| Formula | Case | Functional | Remark | log10 of the equilibrium site occupancy (fraction of sites) by the intact molecule at 250 °C, neglecting reactions |
|---|---|---|---|---|
| methylated a-SiO$_2$ slab modeling SiOCH, bearing 2.8 Si-CH$_3$ groups and 1.4 OH groups per nm² | trihydrido(trimethylamine)aluminium adsorbed on a full inhibitor layer of (dimethylamino)trimethylsilane (bound by SiMe3(NMe2) + H* → SiC3H9* + C2H7N; 0.7 per nm²), 1.45 nm² periodic slab, gas held at 10 Pa | transition-state theory on ωB97M-V//r2SCAN+rVV10 | not checked against measurements; one patch of a glass that a learned potential made; the slab may have a lower form; with estimated vibrations | -7.4 |